1. InGaZnO₄ in the amorphous state, O atom (bonded to 1 In, 1 Ga and 2 Zn; 2.80 Å from the defect) at an O vacancy holding two H (charge +2; as one H on metal and a hydroxyl; the missing O was bonded to 3 In and 1 Zn; nearest metals In at 2.0 Å, In at 2.3 Å, In at 2.4 Å, Zn at 2.4 Å and Zn at 3.0 Å): LAK on r²SCAN geometries (remark: such values missed their lab check; a learned potential made the glass) nuclear quadrupole coupling constant C_Q of ¹⁷O 3.13 MHz